compound & symmetry & system & method & result \\
\hline
Pd5Mn & Amm2 & - & PBEsol+DMFT & largest lasting moment of a d shell in the paramagnet 4.136 μB; largest instantaneous moment of a d shell 4.210 μB \\
Hf4MgSe8 & R-3m & W substitutional on Hf (W_Hf) (site 1 of 2), 1/8 substitution & r²SCAN & density of states within about 0.4 eV of the Fermi level 0.308 states/eV per atom \\